DFT results

formula & space group & case & method & Bader charge of the Se atom (defect charge +4) [e] & Bader charge of the Se atom (defect charge +2) [e] & Bader charge of the Se atom (defect charge 0) [e] \\
\hline
HZO & P2$_1$ & O-site Se ($\mathrm{Se_{O}}$), ordered alloy, 2a site coordinated by 2 Zr, 1 Hf and 1 O at an average distance of 2.21 Å & r²SCAN & 0.81 & -0.07 & -1.00 \\